According to r2SCAN meta-GGA, GeIn2S2Te2 (space group I-4m2) (remark: doubtful) has a density of states within about 0.2 eV of the Fermi energy of 0.211 states/eV per atom.

At the DFT (PBEsol) level, diiron silicide (space group P6$_{3}$/mmc) shows an average volume per atom of 11.0 Å³/atom.

According to DFT (PBE), TiGeSi2N4O2 (space group P1) (+2% uniaxial strain along [010]) (remark: doubtful) has an electron effective mass m* of 1.53 mₑ.

At the SevenNet-0 (machine-learned potential) level, SnPbCa$_{2}$O$_{6}$ (space group P4/mmm) shows an average volume per atom of 14.3 Å³/atom.

According to PET-OMat-S+D3(BJ) (machine-learned potential), GeSi$_{2}$N$_{4}$ (space group P2$_{1}$/m) (+0.8% [010] uniaxial strain) has an average volume per atom of 11.1 Å³/atom.

According to DFT (PBE), NbTa$_{2}$TiN$_{4}$ (space group R3m) has a density of states within about 0.2 eV of the Fermi energy of 0.442 states/eV per atom.

At the MEAM (force field) level, Ni$_{4}$Fe$_{3}$Mn (space group I4/mmm) (+0.5% [001] uniaxial strain) shows an average volume per atom of 11.6 Å³/atom.

According to PBE+U, MnCoAg₂F₇ (space group Imma, No. 74) has an average volume per atom of 14.1 Å³/atom.